Simulation summary

formula & symmetry & system & functional & remark & result & experiment \\
\hline
Sn$_3$Si$_5$CGe$_7$ & Cm & neutral missing Si atom (site 3 of 5), 48-atom cell & DFT-HSE06 & - & DOS within ~0.4 eV of E$_F$ 0.131 states/eV per atom & - \\
Ba$_2$SrZn$_2$Ga$_2$ & R$\bar{3}$m & neutral Ba-on-Sr antisite defect, 28-atom cell & DFT-HSE06 & - & DOS within ~0.4 eV of E$_F$ 0.671 states/eV per atom & - \\
Sr$_2$IrNi$_3$Sn$_4$ & P$\bar{4}$m2 & Co substitutional on Ni (4-fold site), 1 in 12 & DFT-r2SCAN & - & DOS within ~0.4 eV of E$_F$ 0.572 states/eV per atom & - \\
La$_3$Pd$_2$Ag & R$\bar{3}$c & - & vdW-DF2 & - & DOS within ~0.4 eV of E$_F$ 0.937 states/eV per atom & - \\
V$_2$CrB$_6$ & P6/mmm & - & DFT-r2SCAN & - & DOS within ~0.4 eV of E$_F$ 0.373 states/eV per atom; spin polarization near the Fermi level 1.80 %; largest single-site spin moment (m$_{max}$) 1.908 Bohr magnetons & - \\
MnCo$_2$Sn & Fm$\bar{3}$m & Pb substitutional on Sn, 1 in 8 & DFT-r2SCAN & - & DOS within ~0.4 eV of E$_F$ 0.571 states/eV per atom; spin polarization near the Fermi level -5.16 %; cell spin magnetic moment 41.97 Bohr magnetons; largest single-site spin moment (m$_{max}$) 3.499 Bohr magnetons & - \\
WSnS$_2$Te$_2$ & P1 & Se substitutional on S (site 1 of 4), 1 in 8 & DFT (LDA) & - & DOS within ~0.4 eV of E$_F$ 0.382 states/eV per atom & - \\
Zr$_5$AlSb$_3$ & P6$_3$/mcm & Si substitutional on Al, 1 in 4 & DFT-PBEsol & - & DOS within ~0.4 eV of E$_F$ 0.463 states/eV per atom & - \\
cubic perovskite SrFeO3 & Pm-3m & - & DFT-HSE06 & - & DOS within ~0.4 eV of E$_F$ 0.090 states/eV per atom; spin polarization near the Fermi level 98.94 %; largest single-site spin moment (m$_{max}$) 3.628 Bohr magnetons & ordered moment = 2.7 μB (cubic perovskite, for Fe, spiral order, near-stoichiometric oxygen) \\
Cu3Au-type TiIr$_3$ & - & - & sX-LDA & - & DOS within ~0.4 eV of E$_F$ 0.542 states/eV per atom & - \\
Pt$_4$Zn$_3$Al & C2/m & In substitutional on Zn (next to 4 Al and 8 Pt), 1 in 12 & DFT-PBEsol & doubtful & DOS within ~0.4 eV of E$_F$ 0.192 states/eV per atom & - \\
cubic BaMoO$_3$ & - & K substitutional on Ba, 12.5% K & HSE12 & doubtful & DOS within ~0.4 eV of E$_F$ 0.259 states/eV per atom & - \\
Mg$_3$HfAu$_4$ & P4/mmm & Cd substitutional on Mg (site 1 of 2), 1 in 12 & r2SCAN+rVV10 & - & DOS within ~0.4 eV of E$_F$ 0.432 states/eV per atom & - \\
Hf$_3$CN$_2$ & P$\bar{1}$ & neutral N-on-C antisite defect, 24-atom cell & optB88-vdW & - & DOS within ~0.4 eV of E$_F$ 0.268 states/eV per atom & - \\
FeAl$_2$B$_2$ & P4/mbm & - & DFT-r2SCAN & - & DOS within ~0.4 eV of E$_F$ 0.320 states/eV per atom; spin polarization near the Fermi level 5.84 %; largest single-site spin moment (m$_{max}$) 0.468 Bohr magnetons & - \\
Zr$_4$RhCo & I422 & - & DFT-r2SCAN & - & DOS within ~0.4 eV of E$_F$ 1.120 states/eV per atom & - \\
TiNbZn$_2$ & P4/mmm & - & TM & - & DOS within ~0.4 eV of E$_F$ 0.708 states/eV per atom & - \\
Ti3C2Si & P63/mmc & Ga substituting for Si, 1 in 8 & DFT-HSE06 & - & DOS within ~0.4 eV of E$_F$ 0.246 states/eV per atom & - \\
MnIr$_7$ & I4/mmm & Mo substitutional on Mn, 1 in 4 & DFT-r2SCAN & - & DOS within ~0.4 eV of E$_F$ 0.809 states/eV per atom; spin polarization near the Fermi level 3.81 %; cell spin magnetic moment 3.964 Bohr magnetons; largest single-site spin moment (m$_{max}$) 3.799 Bohr magnetons & - \\
V3Al2C & P4132 & - & SOGGA11 & - & DOS within ~0.4 eV of E$_F$ 0.546 states/eV per atom & - \\
TaGe$_2$ & P3$_2$12 & Si substitutional on Ge, 1 in 18 & BLYP & - & DOS within ~0.4 eV of E$_F$ 0.319 states/eV per atom & - \\
EuCo$_2$Si$_2$ & I4/mmm & - & DFT-r2SCAN & - & DOS within ~0.4 eV of E$_F$ 1.166 states/eV per atom; spin polarization near the Fermi level 61.35 %; arithmetic mean of the Voigt and Reuss shear moduli 88.59 GPa; isotropic Young's modulus in the Voigt–Reuss–Hill (VRH) scheme 210.7 GPa; elastic stiffness coefficient c$_{11}$ 245.9 GPa; elastic stiffness coefficient c$_{12}$ 75.44 GPa & - \\
Y$_8$GaGe$_3$Te$_4$ & R$\bar{3}$m & neutral Ge-on-Te antisite defect (site 2 of 2), 32-atom cell & DFT-r2SCAN & - & DOS within ~0.4 eV of E$_F$ 0.480 states/eV per atom & - \\
Mg$_3$Sc$_3$CuGe$_2$ & P31m & Pb substitutional on Ge, 1 in 6 & DFT-PBEsol & - & DOS within ~0.4 eV of E$_F$ 0.499 states/eV per atom & - \\